## SiOC(CH3)(CHC(CH3)(O)) adsorbed on Ru(10-11)
rev-vdW-DF2 results
remark: this method missed its lab check
ΔE_form (ref. CH₄(g), H₂O(g), SiH₄(g), H₂(g)): 1.38 eV